formula & system & method & remark & defect transition level (0/-1) above EV of Al0.25Ga0.75N [eV] \\
\hline
an N dangling bond (backed by two Si and one Ga) with O in place of the N near the interface of Si3N4 on the polar faces of Al0.25Ga0.75N & 1.4 Å into the amorphous Si3N4 from interface 1, the metal face, (0001), of Al0.25Ga0.75N against Si3N4 & HSE06 & one site in one model; one charge is only metastable; the glass itself may hold the carrier; the defect moves or rebonds away from this site; this method missed its lab check & 4.16 \\